First-principles data

[PBEsol] Sr2RhCoSi2 (P-4m2, #115), +3.6% isotropic strain within the (001) plane (remark: doubtful): strain-induced change in total energy = 22.94 meV/atom
[PBEsol] Ir2InB (Cmcm, #63), +1% axial strain along [010] at fixed cross-section: strain-induced change in total energy = 1.449 meV/atom, stress along the uniaxial loading direction (positive for tension) = 3.491 GPa